{"compound": "ordered Si0.5Ge0.2Sn0.3", "space_group": "Imm2, #44", "system": "germanium-site sulfur (next to 4 Sn), substitution level 1/6", "method": "HSE12s", "calculated widest gap near the Fermi level [eV]": 0.768, "calculated gap between filled and empty levels [eV]": 0.768}
{"compound": "TaP", "space_group": "I41md", "system": "neutral C interstitial, 36-atom cell, Ta-rich", "method": "r²SCAN-L", "remark": "doubtful: it includes the strain energy of another functional's geometry", "defect formation energy [eV]": 3.4}
{"compound": "La3Ag2Al4", "space_group": "C2/m, #12", "method": "r2SCAN", "calculated band gap [eV]": 0.0}
{"compound": "Ti2Ru3Al (101) surface", "space_group": "P4/mmm, #123", "system": "slab thickness = 8.6 Å", "method": "PBEsol", "work function [eV]": 3.7}
{"compound": "FeSi-type PdAl", "system": "aluminum-site germanium, substitution level 1/16", "method": "AM05", "density of states within about 0.4 eV of the Fermi level [states/eV per atom]": 0.219}
{"compound": "TiCu2Al", "space_group": "P2/m", "system": "neutral Ti vacancy, 36-atom cell, from the pure elements", "method": "MACE-MPA-0 (machine-learned potential)", "defect formation energy [eV]": 1.5}
{"compound": "ScTiIr", "space_group": "P31m, #157", "system": "titanium-site hafnium, substitution level 1/9", "method": "HSE06", "substitution energy [eV]": 0.1}
{"compound": "stannous selenide", "system": "tin-site silver in a sheet, substitution level 1/18", "method": "HSE06", "calculated widest gap near the Fermi level [eV]": 1.116, "calculated gap between filled and empty levels [eV]": 0.000}